First-principles data

PBE predicts that Al8 As1 P7 (Pmm2) (+2% uniaxial strain along [010], other dimensions held) (remark: doubtful) has an electron band mass of 0.34 mₑ.
rigid-ion Morse (force field) gives Si2GeO6 (C222) (+3% biaxial strain in the (001) plane, other dimensions held) a strain energy per atom of 21.60 meV per atom and an average in-plane stress (tensile positive) of 7.378 GPa.
PBE predicts that Al2 Ga1 Gd1 O6 (R3) (on the lattice of InGaAl2O6) has an avg. NN distance r_NN of 1.937 Å and an average Gd-site bond length (6 nearest neighbors) of 2.346 Å.
PBE gives 4H-SrMnO3 (P63/mmc) (-1.5% biaxial strain in the (0001) plane) (remark: not the ground state) an ε_zz (z normal to the (0001) plane) of 0.756 %.
PBE predicts that C1 Ge1 Si2 (P3m1) has a mean atomic volume of 15.6 Å3/atom.
PBEsol predicts that anatase TiO2 (I41/amd) has a lattice parameter a of 3.779 Å, a lattice parameter c of 9.562 Å, a calculated density of 3.885 g/cc, an avg. NN distance r_NN of 1.932 Å, a shortest Ti nearest-neighbour distance of 1.932 Å and a longest Ti bond length in the first coordination shell of 1.986 Å. As measured, it has a = 3.78, c = 9.52 Å (anatase) and a density of 3.899 g/cm³ (anatase, 299 K, X-ray cell volume).
PBE predicts that VO (I4/mmm) (+1.8% shear strain between [110] and [001]) has an avg. NN distance r_NN of 2.136 Å, a shortest V nearest-neighbour distance of 2.136 Å and a longest V bond length in the first coordination shell of 2.146 Å.
PBE+D3(BJ) predicts that WReS3Se (P3m1) has a mean atomic volume of 18.0 Å3/atom.